SnSe2 monolayer supported on a polar α-In2Se3-like In2Te3 monolayer, SnSe2 (2×2) rotated 30° on the four-coordinate face of the polar monolayer (√3×√3), the latter strained to match and polarized toward the interface / optB86b-vdW (remark: not checked against measurements; rough, as the gap is nearly or fully closed) / vacuum-to-vacuum electrostatic potential step (top minus bottom) 0.352 V